Simulation summary

compound; symmetry; case; functional; remark; formation energy with Fermi level at valence band top (charge +3) [eV]; formation energy with Fermi level at valence band top (charge +2) [eV]; formation energy with Fermi level at valence band top (charge +1) [eV]; formation energy with Fermi level at valence band top (charge 0) [eV]; formation energy with Fermi level at valence band top (charge -1) [eV]; formation energy with Fermi level at valence band top (charge -2) [eV]
CdInPS; R3m; In monovacancy (VIn), under the most favorable growth conditions for the defect; r2SCAN+rVV10 with HSE06 band edges; further charges may be stable; 1.33; 1.89; 1.88; 3.26; 4.34; 5.61